{"compound": "Ag2GaAlO4", "space_group": "P-3m1", "method": "MACE-MPA-0 (machine-learned potential)", "ΔHf [eV per atom]": -1.73}
{"compound": "ScNbRuFe", "space_group": "P4mm", "method": "DFT-r2SCAN", "remark": "doubtful", "maximum local spin moment [μB]": 1.106}